First-principles data

* Ge3 Si1 in R3m: DFT (LDA) formation energy per atom 0.01 eV/atom
* Be1 Cd3 Se3 Te1 in P3m1: PBEsol+D3(BJ) formation energy per atom -0.43 eV/atom
* KYPt2Sb2 (potassium yttrium platinum antimonide) in Pmm2: DFT-PBE formation energy per atom -0.66 eV/atom
* Cd8 S1 Te7 in Pmmm: PET-OMAD-S (machine-learned potential) formation energy per atom -0.28 eV/atom
* KBiTi2O6 (potassium bismuth titanium oxide) in Fm-3m: DFT (LDA) formation energy per atom -2.69 eV/atom
* Ti4Mo4C5 in Cm: DFT (LDA) (remark: doubtful: it includes the strain energy of another functional's geometry) formation energy per atom -0.53 eV/atom
* Fe-Co compound FeCo9 in P-6m2: SevenNet-0 (machine-learned potential) formation energy per atom 0.04 eV/atom
* Hf2TaTiSi4 in Pm: rev-vdW-DF2 (remark: doubtful: it includes the strain energy of another functional's geometry) formation energy per atom -0.68 eV/atom
* W3MoO12 (tungsten molybdenum oxide) in Cmmm: DFT (LDA) formation energy per atom -2.41 eV/atom
* Ir-Ni-Cu-Al compound IrNi5Cu2Al8 in Cmmm: SCAN (remark: doubtful: it includes the strain energy of another functional's geometry) formation energy per atom -0.73 eV/atom
* CdSnTe2 in P4mm: DFT (LDA) (remark: doubtful: it includes the strain energy of another functional's geometry) formation energy per atom 0.03 eV/atom
* Re1 S7 Te1 W3 in P3m1: rVV10 formation energy per atom -0.68 eV/atom
* HfMoN2 (hafnium molybdenum nitride) in P3m1: DFT-r2SCAN formation energy per atom -1.00 eV/atom
* Ge1 Si1 in C2/c: DFT-PBEsol formation energy per atom 0.01 eV/atom
* zirconium diantimonide in Fddd: DFT (LDA) (remark: doubtful: it includes the strain energy of another functional's geometry) formation energy per atom -0.48 eV/atom
* Ge1 Ni4 Si3 in Pm: MACE-MPA-0 (machine-learned potential) formation energy per atom -0.46 eV/atom
* Ge3N4 in I-43d: DFT (LDA) formation energy per atom -0.29 eV/atom [lab value: Ge3N4 (phase not stated): formation enthalpy = -15.7 kcal/mol (298 K)]
* Ga4PAsSb2 in Cm: PET-OMAD-S (machine-learned potential) formation energy per atom -0.21 eV/atom
* Al3 As3 B1 Sb1 in Ima2: PBE+D3(BJ) formation energy per atom -0.08 eV/atom
* Mg-Zr-Bi compound MgZrBi2 in R-3m: DFT-PBEsol formation energy per atom -0.20 eV/atom
* I4 In2 Nb1 P4 Ta1, two-dimensional (2D) nanosheet: PET-OMat-S (machine-learned potential) formation energy per atom -0.22 eV/atom
* Sr2ZrSnO6 (strontium zirconium tin oxide) in Amm2: DFT-PBEsol formation energy per atom -2.83 eV/atom
* Ge5 Si3 in P3m1: DFT-PBEsol formation energy per atom 0.02 eV/atom
* Ge1 S2 Se2 W1 in Cm: rVV10 formation energy per atom -0.36 eV/atom
* HfNbTiO6 (hafnium niobium titanium oxide) in P3m1: DFT-PBEsol (remark: doubtful: it includes the strain energy of another functional's geometry) formation energy per atom -3.07 eV/atom
* Hf2 Se3 Te1 in P21/m: rSCAN (remark: doubtful: it includes the strain energy of another functional's geometry) formation energy per atom -1.39 eV/atom
* Bi1 Ga1 Ge2 Se5 in P3m1: DFT (LDA) formation energy per atom -0.32 eV/atom
* InGaAsBi in P3m1: SevenNet-l3i5 (machine-learned potential) formation energy per atom -0.03 eV/atom
* Co-Ag compound CoAg in Cmmm: DFT-PBEsol formation energy per atom 0.32 eV/atom
* lead metastannate in I4/m: DFT-PBEsol formation energy per atom -1.43 eV/atom
* wurtzite mercury sulfide, starting prototype: wurtzite: PET-OMat-S (machine-learned potential) formation energy per atom -0.12 eV/atom [lab value: HgS (α (cinnabar), P3121): formation enthalpy = -58.2 kJ/mol (298 K)]
* InCu3O2 (indium copper oxide) in R-3m: SevenNet-0 (machine-learned potential) (remark: doubtful: it relaxed to a cell whose proportions differ from the given one's by over 8%) formation energy per atom -0.53 eV/atom